First-principles data

Compound	Space group	System	Theory	Remark	Result
α-cristobalite SiO<sub>2</sub>(101) with 4.9 × 10¹⁴ F atoms per cm²	-	ligand transfer F* + BF2Cl → Cl* + BF3, which hands Cl to a top Si atom (originally bonded to 3 O and 1 F), 1.63 nm^2 surface supercell	HSE06-D3(BJ)//r²SCAN+rVV10	r2SCAN+rVV10 missed its lab check on barriers	activation barrier (from the adsorbed state) 1.29 eV; transition-state energy (relative to the separated reactants) 1.02 eV; reverse barrier (from the adsorbed products) 1.42 eV; overall barrier (largest rise from any state to a later one, desorption included) 1.29 eV
C	Fd-3m	O on C's site, net spin 0 μB at charge 0 and 1 μB at charge -1	DFT-r2SCAN	the spin is unsure; may be a broken-symmetry spin state; such values missed their lab check	emission width at 0 K (electron capture at charge 0) 0.16 eV; emission width at 0 K (hole capture at charge -1) 0.23 eV
monoclinic ZrO<sub>2</sub>, space group P21/c, doped with aluminum (12.5% of cation sites) and containing 3.12% compensating oxygen vacancies	-	in-plane lattice fixed to the polar phase's (001) plane at +2% biaxial strain, most stable orientation of this phase, one Zr<sub>28</sub>Al<sub>4</sub>O<sub>62</sub> special quasirandom structure	DFT (LDA)	not checked against measurements	shortest edge of the pseudocubic cell 5.040 Å; middle edge of the pseudocubic cell 5.084 Å; longest edge of the pseudocubic cell 5.273 Å
monoclinic Ga<sub>2</sub>O<sub>3</sub>	-	Li–H complex (Li<sub>Ga</sub>–H<sub>i</sub>), C1-symmetric defect at the 4-fold Ga site, q = 0	DFT-r2SCAN	-	bond length H-O (at the defect) 0.970 Å; distance H···O (to the nearest acceptor that the defect's H faces) 2.246 Å; bond length Li-O (the shortest at the defect) 1.795 Å; net spin moment 1 μB
cubic Y<sub>2</sub>O<sub>3</sub>	Ia-3, No. 206	Ge incorporated on the Y sublattice (Ge<sub>Y</sub>), 6-fold O-coordinated Y site, mean distance 2.28 Å, total magnetic moment 0 μB for q = +1 and 1 μB for q = 0	DFT-r2SCAN	one charge is never the lowest (negative U); one vibration describes it poorly; such values missed their lab check	Huang Rhys factor (charge +1, from the geometry of charge 0) 36; effective phonon energy (charge +1, along the +1/0 configuration coordinate) 62 meV; effective phonon energy (charge 0, along the +1/0 configuration coordinate) 25 meV
GaN in the NaCl (B1) structure containing 25% beryllium and 25% hafnium on the metal sites	-	zero pressure, one Ga<sub>24</sub>Be<sub>12</sub>Hf<sub>12</sub>N<sub>48</sub> SQS	HSE06 on r²SCAN+rVV10 geometries	this method missed its lab check	theoretical band gap (counting any defect levels) 3.17 eV
RuO<sub>4</sub> adsorbed on H-terminated Ge(100)-(2×1) with one H per dimer atom	-	coverage 0.78 per nm², reacted: split into GeRuO3H (with GeH from the surface, on Ge) and O (on Ge), 1 Ru-O bond opened	HSE06-D3//r²SCAN+rVV10	not checked against measurements; other products may be lower	reactive adsorption energy from the gas (negative if exothermic) -4.30 eV
amorphous multicomponent oxide with In, Ga and Zn cations in a mole ratio of 1:3:6	-	O atom (bonded to 2 Ga and 1 Zn; 3.02 Å from the defect) at an O vacancy (charge +2; the missing O was bonded to 4 Zn; nearest metals Zn at 2.4 Å, Zn at 2.8 Å, Zn at 3.0 Å, Zn at 3.1 Å and Ga at 3.6 Å)	LAK on r²SCAN geometries	such values missed their lab check; a learned potential made the glass; includes a lasting rearrangement of the glass	quadrupole coupling C_Q of ¹⁷O 5.11 MHz
W diffusion along the Σ3 (110) twist grain boundary in bcc Mo	-	-	DFT-PBEsol	the same calculation in r2SCAN missed its lab check	energy of the substitutional W above the most stable state of W there 0.00 eV; energy of the pair of substitutional W and a vacancy on Mo sites above the most stable state of W there 2.70 eV
Be-Ti co-doped wurtzite AlN with 25% Be and 25% Ti on the cation sites	-	zero pressure, single Al<sub>24</sub>Be<sub>12</sub>Ti<sub>12</sub>N<sub>48</sub> SQS realization, uniform (no nucleation or domain walls) switching through the layered hexagonal structure	r²SCAN+rVV10	this method missed its lab check; real films switch at far lower fields	intrinsic coercive field from the path's steepest slope (forward) 12.2 MV/cm; intrinsic coercive field from the path's steepest slope (backward) 10.3 MV/cm
Rh(acac)(CO)<sub>2</sub>* = Rh(CO)<sub>2</sub>* + acac* on Rh(211) (Al precoverage 5.6 nm⁻²)	-	1.78 nm² cell, acac: acetylacetonate	harmonic transition-state theory on r²SCAN+rVV10//rev-vdW-DF2	the same calculation in rev-vdW-DF2 missed its lab check on clean surfaces' barriers; it may split as it lands; the barrier may be too high, as the path starts above the reactants' lowest state; the slab's lower magnetic state isn't used; may be too fast, as any rise to the separated fragments isn't counted; further bonds break past the saddle	log10 of the forward rate constant in s⁻¹ (200 °C) -6.3; log10 of the forward rate constant in s⁻¹ (300 °C) -2.7; log10 of the forward rate constant in s⁻¹ (400 °C) -0.1
amorphous In-Ga-Zn oxide (In:Ga:Zn = 3:1:1)	-	O atom (bonded to 3 In at 2.06 to 2.17 Å), defect-free, quenched sample 7	LAK on r²SCAN geometries	such values missed their lab check; a learned potential made the glass	quadrupole coupling C_Q of ¹⁷O 2.85 MHz
TiSi	Pnma	Br trapped at a vacancy of Si, Br next to 5 Ti and 2 Si, including the vacancy's formation, Br taken from HBr with release of H2, removed Si referred to the pure element	r²SCAN+rVV10 on rescaled r²SCAN geometries	not checked against measurements	solution energy (without zero-point energy) 3.31 eV; solution energy (with zero-point energy from r2SCAN) 3.32 eV
tetragonal (P42/nmc) HfO2 with Ba on 6.25% of the cation sites and compensating vacancies on 3.12% of the O sites	-	clamped to the polar phase's (111) plane at 0% biaxial strain, in its own lowest orientation, one quasi-random Hf30Ba2O62 cell	r²SCAN+rVV10	not checked against measurements; the tetragonal cell is distorted, and is tetragonal only on average	theoretical band gap (counting any defect levels) 4.72 eV
ZnTe:Al (F-43m, [Al] = 1.1×10²¹ cm⁻³, 6.25% of the Zn sublattice)	-	neutral dopant repeated periodically, cell clamped at the dopant-free r2SCAN+rVV10 lattice, SO coupling ignored	DFT-r2SCAN	the same calculation in HSE06 missed its lab check; the sampled k-points may miss some valleys	rise of the absorption edge (undoped host with as many electrons in jellium) 0.759 eV; optical effective mass (undoped host with as many electrons in jellium) 0.282 m_e; unscreened plasma energy (undoped host with as many electrons in jellium) 2.33 eV
lone CH<sub>4</sub> molecule on free-standing monolayer h-BN with a 13-atom three-ring hole centred on one B, each of its 9 rim atoms carrying one H	-	at the penetration transition state	r²SCAN+rVV10	within the noise	harmonic wavenumber of the guest with the sheet held still (12th highest mode) 80 cm-1; harmonic wavenumber of the guest with the sheet held still (13th highest mode) 22 cm-1; harmonic wavenumber of the guest with the sheet held still (14th highest mode, negative if imaginary) -36 cm-1
nitrogen- and fluorine-codoped monoclinic Hf<sub>0.5</sub>Zr<sub>0.5</sub>O<sub>2</sub>, space group P21/c, with N on 3.12% and F on 3.12% of anion sites	-	zero pressure, one Hf<sub>16</sub>Zr<sub>16</sub>O<sub>60</sub>N<sub>2</sub>F<sub>2</sub> SQS	DFT-PBEsol	not checked against measurements	energy relative to the polar Pca21 phase -61.9 meV per formula unit
amorphous Nb2O5	-	one Kr atom, at one cell's lowest site, centred 2.88 Å from the nearest atom of the undisturbed glass, closest contact Kr to O 2.97 Å, at rest	r²SCAN+rVV10	a learned potential made the glass	Bader charge of Kr 0.02 e; largest displacement of an atom of the glass 0.12 Å; strain energy of the glass 0.05 eV
the aqueous cleavage of the Si-O bond of SiF3-OSiH3 (a cluster model of SiO2) by water (helped by acetic acid)	-	3 further explicit waters, etchant at 1 mol/L, associative path	ωB97M-V/SMD//B3LYP-D4	this method missed its lab check; no saddle was found, so a constrained structure stands in for it	electronic energy of the first transition state relative to the separated reactants (Si-O forms) -27.9 kJ/mol
transition state of the gas-phase abstraction Ti(CH3)2Cp2 + O → Ti(CH2)(CH3)Cp2 + OH	-	on the triplet potential energy surface	ωB97X-D3(BJ)	-	C-H distance (breaking bond) 1.21 Å; C-H Mayer bond order (breaking bond) 0.64; O-H distance (forming bond) 1.36 Å; O-H Mayer bond order (forming bond) 0.35
ZnGaInO<sub>4</sub>	P2/m, No. 10	Sn–O complex (Sn<sub>In</sub>–O<sub>i</sub>), ordered cation arrangement, at the In site with 6 O nearest neighbours, mean distance 2.19 Å, net magnetization 1 μB in charge state 0 and 0 μB in charge state -1	DFT-r2SCAN	one charge is never the lowest (negative U); it has rearranged away from the named sites; the pair isn't bound at some charges	mass-weighted displacement ΔQ between the charge states (0/-1) 7.33 amu^½ Å; largest displacement of an atom between the charge states (0/-1) 0.91 Å
transition state of the gas-phase ligand exchange Rh(Me-amd)(CO)2 + SiH2Cl2 → RhCl(CO)2 + SiH2ClN(C(CH3)(NCH3))(CH3)	-	singlet path; Me-amd: N,N'-dimethylacetamidinate	ωB97X-D3(BJ)	-	Rh-N distance (breaking bond) 2.08 Å; Rh-N Mayer bond order (breaking bond) 0.64; Si-Cl distance (breaking bond) 2.19 Å; Si-Cl Mayer bond order (breaking bond) 0.93; Rh-Cl distance (forming bond) 3.21 Å; Rh-Cl Mayer bond order (forming bond) 0.13
monoclinic HfO<sub>2</sub>	-	C–Li complex (C<sub>O</sub>–Li<sub>i</sub>), charge 0, spin 1/2, on the O site with 4 Hf at a mean 2.20 Å, about C1 symmetry, nucleus: C with 1 Li at 2.09 Å and 4 Hf at 2.17 to 2.31 Å, part of the defect and with the most spin	DFT-HSE06	-	principal ¹³C hyperfine value (smallest in size) -27.7 MHz; principal ¹³C hyperfine value (middle in size) -28.8 MHz; principal ¹³C hyperfine value (largest in size) 147 MHz; core-polarization part of the isotropic ¹³C hyperfine coupling -67.2 MHz
amorphous indium-gallium oxide (1:5 In:Ga)	-	Ga atom (bonded to 4 O; 3.60 Å from the defect) at an O vacancy (charge 0; the missing O was bonded to 1 In and 2 Ga; nearest metals Ga at 1.5 Å, Ga at 1.7 Å, In at 2.2 Å, Ga at 3.5 Å and Ga at 3.6 Å)	HSE06 on r²SCAN geometries	such values missed their lab check; a learned potential made the glass	quadrupole coupling C_Q of ⁷¹Ga 30.5 MHz
amorphous indium-zinc oxide (1:1 In:Zn)	-	O atom (bonded to 2 In and 2 Zn; 3.58 Å from the defect) at interstitial H (charge -1; as H on metal; nearest metals Zn at 1.6 Å, In at 2.0 Å, Zn at 2.4 Å, Zn at 2.7 Å and Zn at 3.1 Å)	DFT-r2SCAN	such values missed their lab check; a learned potential made the glass; usually not the lowest form at this charge; includes a lasting rearrangement of the glass; the sign means little, as η is near 1	quadrupole coupling C_Q of ¹⁷O -2.64 MHz; field-gradient asymmetry η 0.92
aqueous-phase silicon–nitrogen bond scission by HF in silicon oxynitride modeled as the Si(OSiH<sub>3</sub>)<sub>2</sub>(OH)-NHSiH<sub>3</sub> cluster	-	associative pathway, 3 additional explicit waters, etchant concentration 1 mol/L	r²SCAN-D4/SMD//B3LYP-D4	this method missed its lab check	Gibbs energy of the reactant complex relative to the separated reactants (25 °C) 13.9 kJ/mol
reaction SiN(CH3)2* → N(CH3)2* + Si* on Ru/Si-terminated CsCl-type RuSi(110) precovered with 14.4 Si per nm²	-	cell cross-section 0.97 nm^2	RPBE//rev-vdW-DF2	the surface itself rearranges	activation barrier from the adsorbed reactant 0.82 eV; energy of the transition state less that on the clean surface, both relative to the gas 0.14 eV
the aqueous cleavage of the B-N bond of B(NH2)(OH)-NHB(NH2)2 (a cluster model of boron nitride) by H3PO4	-	3 further explicit waters, etchant at 1 mol/L, associative path	LC-ωPBE-D3(BJ)/SMD//B3LYP-D4	this method missed its lab check	Gibbs energy of the product complex relative to the separated reactants (25 °C) -64.3 kJ/mol
a-Si<sub>3</sub>N<sub>4</sub> with 4.3 NH<sub>2</sub>/nm² and 4.3 NH/nm²	-	C atom (in a molecule with no bond to the surface; bonded to 3 H and O) of intact adsorbed MeOH, coverage = 0.86/nm2	PBEsol ΔSCF on r²SCAN+rVV10 geometries	its lab check passed, but had no case like this; one small patch, and a learned potential made the glass; the surface is metastable, as it has a lower form	core-level C 1s binding energy (from the vacuum level of the adsorbate-free surface, calibrated to one measured line) 290.52 eV
H interstitial near the nitrided SiO<sub>2</sub>/4H-SiC interface on the polar faces	-	4.7 Å into the 4H-SiC from interface 2, the C face, (000-1), of 4H-SiC against nitrided SiO2, bonded to 1 C at charge +1, bonded to 4 Si at charge -1	HISS	one site in one model; its depth differs with its charge; the same calculation in HSE06 missed its lab check	transition level above valence band of 4H-SiC (+1/-1) 2.15 eV
wurtzite GaN	P6<sub>3</sub>mc, No. 186	F–Sc complex (F<sub>N</sub>–Sc<sub>Ga</sub>), charge +2, atom: N with 3 Ga at 1.94 to 1.96 Å and 1 Sc at 2.05 Å, 2.0 Å from the defect	HSE06 ΔSCF on r²SCAN geometries	such values missed their lab check	core-level N 1s binding-energy shift (relative to the perfect crystal) 0.45 eV
hydroxylated monoclinic ZrO2(-111), with 2.3 terminal OH, 2.3 bridging OH and 2.3 H2O per nm²	-	reaction O-H* + Ti(NMe2)4 → O-Ti(NMe2)3* + HNMe2 (first ligand exchange), 1.33 nm² cell	ωB97M-V//r²SCAN+rVV10	r2SCAN+rVV10 missed its lab check on barriers; a barrierless path may exist; a lower path may exist	activation barrier (from the adsorbed state) 0.24 eV; transition-state energy (relative to the separated reactants) -0.76 eV; reverse barrier (from the adsorbed products) 0.70 eV; overall barrier (largest rise from any state to a later one, desorption included) 0.24 eV